Within MACE-MPA-0 (machine-learned potential), Ca2Rh2Zn in C2/c is found to have a formation energy from the elements of -0.47 eV atom⁻¹.
Within HSE06, Ga₃RuSr₂ in P6₃/mmc (remark: doubtful: it includes the strain energy of another functional's geometry) is found to have a formation energy from the elements of -0.38 eV atom⁻¹.
AsBGeSi in P-4 was studied in PET-OMat-S (machine-learned potential), where its formation energy from the elements equals 0.01 eV atom⁻¹.
Within TM, FLaO₃Se in P-1 (remark: doubtful: it includes the strain energy of another functional's geometry) is found to have a formation energy from the elements of -2.42 eV atom⁻¹.
Ga₃La in C2/m was studied in TM (remark: doubtful: it includes the strain energy of another functional's geometry), where its formation energy from the elements equals -0.67 eV atom⁻¹.
Ag₆BaSr₂ in P6/mmm was studied in HSE06 (remark: doubtful: it includes the strain energy of another functional's geometry), where its formation energy from the elements equals -0.25 eV atom⁻¹.
Within r2SCAN-L, Ag₄Cu₃Pt in Pmmm (remark: doubtful: it includes the strain energy of another functional's geometry) is found to have a formation energy from the elements of 0.06 eV atom⁻¹.
Se₃Sn₄Te₅Zn₄ in Cmm2 was studied in LDA (remark: doubtful: it includes the strain energy of another functional's geometry), where its formation energy from the elements equals -0.23 eV atom⁻¹.